Computed values

We ran r²SCAN+rVV10 on monoclinic YbGeBr4 in P2/m and found that its electron effective mass along the b axis is 0.33 mₑ, its me* at 11° from [10−1] is 2.4 mₑ and its me* at 17° from [101] is 2.8 mₑ.
When triclinic C14H16N6NiO4S2 in P-1 is calculated with r²SCAN+rVV10, the effective mass of electrons at an angle of 3° to the crystallographic a axis is 1.6 mₑ, the electron effective mass at 13° from the normal to the ac plane is 13 mₑ and the electron effective mass me* at 3° from the (001) normal is 45 mₑ.
We ran r²SCAN+rVV10 on BaZrTe3 in Pnma and found that its electron effective mass along the b axis is 0.35 mₑ, its electron effective mass me* along the a direction is 0.51 mₑ and its effective electron mass in the c direction is 2.1 mₑ.
We ran r²SCAN+rVV10 on trigonal RbLiPdCl6 in P312 and found that its electron eff. mass (ab plane) is 9.0 mₑ and its effective electron mass in the c direction is 10 mₑ.
When monoclinic KFeMo2O8 in C2/c is calculated with r²SCAN+U, the electron effective mass along the b axis is 1.2 mₑ.
We ran r²SCAN+rVV10 on monoclinic K3ScTe3 in C2/m and found that its me* at 7° from [10−1] is 1.7 mₑ, its conduction-band effective mass along the [101] axis is 2.9 mₑ and its electron effective mass along the b axis is 44 mₑ.
We ran r²SCAN+rVV10 on Cs2CuAuCl6 in I4/mmm and found that its electron eff. mass (ab plane) is 0.22 mₑ.
We ran r²SCAN+rVV10 on orthorhombic Re2O5(SO4)2 in Pbcm and found that its effective electron mass in the c direction is 2.0 mₑ and its electron effective mass me* along the a direction is 50 mₑ.
We ran r²SCAN+rVV10 on orthorhombic TbTmS2Cl2 in Pmm2 and found that its electron effective mass me* along the a direction is 0.64 mₑ, its effective electron mass in the c direction is 0.89 mₑ and its electron effective mass along the b axis is 1.5 mₑ.
We ran r²SCAN on orthorhombic SrYCuSe2S in Cmcm and found that its electron effective mass me* along the a direction is 0.36 mₑ, its electron effective mass along the b axis is 0.72 mₑ and its effective electron mass in the c direction is 0.93 mₑ.
We ran r²SCAN+rVV10 on Na2AgMgBr5 in Cmc21 and found that its effective electron mass in the c direction is 0.31 mₑ, its electron effective mass me* along the a direction is 0.33 mₑ and its electron effective mass along the b axis is 0.34 mₑ.
We ran r²SCAN on CaPt(PO4)2 in P-3 and found that its electron eff. mass (ab plane) is 8.7 mₑ and its effective electron mass in the c direction is 6.5 mₑ.
When Na4ScNp3S8 in R-3m is calculated with r²SCAN, the electron eff. mass (ab plane) is 0.42 mₑ and the effective electron mass in the c direction is 1.1 mₑ.
We ran r²SCAN+rVV10 on monoclinic K3NdSm2Se6 in C2/m and found that its electron effective mass along the b axis is 0.46 mₑ, its electron effective mass me* along the a direction is 0.46 mₑ and its conduction-band effective mass normal to the (001) plane is 0.72 mₑ.
We ran r²SCAN on trigonal K2Ga4O7 in P-31m and found that its electron eff. mass (ab plane) is 0.31 mₑ and its effective electron mass in the c direction is 0.37 mₑ.
We ran r²SCAN on orthorhombic lanthanum oxyfluoride in Pnma and found that its electron effective mass along the b axis is 4.0 mₑ, its effective electron mass in the c direction is 4.2 mₑ and its electron effective mass me* along the a direction is 4.7 mₑ.
When MgZnO2 in I-42d is calculated with r²SCAN, the electron eff. mass (ab plane) is 0.31 mₑ and the effective electron mass in the c direction is 0.31 mₑ.
When orthorhombic SrCa2NpN4 in Imma is calculated with r²SCAN, the electron effective mass along the b axis is 3.5 mₑ and the electron effective mass me* along the a direction is 5.3 mₑ.
When rhombohedral Bi2MgTe4 in R-3m is calculated with r²SCAN+rVV10, the electron eff. mass (ab plane) is 0.21 mₑ and the effective electron mass in the c direction is 0.34 mₑ.
When monoclinic Ca4SiI4 in C2/m is calculated with r²SCAN+rVV10, the electron effective mass along the b axis is 0.43 mₑ, the effective mass of electrons at an angle of 11° to the crystallographic a axis is 0.55 mₑ and the electron effective mass me* at 11° from the (001) normal is 0.57 mₑ.
We ran r²SCAN on hexagonal K3DySi2O7 in P63/mcm and found that its electron eff. mass (ab plane) is 0.62 mₑ and its effective electron mass in the c direction is 0.52 mₑ.
We ran r²SCAN on Na2Si3O7 in P21/c and found that its effective mass of electrons at an angle of 9° to the crystallographic a axis is 0.51 mₑ and its me* perpendicular to that axis is 0.53 mₑ.
We ran r²SCAN on BaLuCuSe2S in Cmcm and found that its electron effective mass me* along the a direction is 0.30 mₑ, its electron effective mass along the b axis is 0.67 mₑ and its effective electron mass in the c direction is 0.82 mₑ.
We ran r²SCAN on monoclinic Rb2K3OsO6 in C2/m and found that its effective mass of electrons at an angle of 4° to the crystallographic a axis is 3.0 mₑ, its electron effective mass me* at 4° from the (001) normal is 10 mₑ and its electron effective mass along the b axis is 29 mₑ.